First-principles data

N3WY [#15], missing Y atom, site 4e at 0 0.71 0.25, in the growth that favours it most by r2SCAN with HSE06 band edges (remark: further charges may be stable) => charge-state +1 formation energy (E_F at the VB maximum) 6.07 eV, charge-state 0 formation energy (E_F at the VB maximum) 7.58 eV, charge-state -1 formation energy (E_F at the VB maximum) 9.15 eV, charge-state -3 formation energy (E_F at the VB maximum) 11.29 eV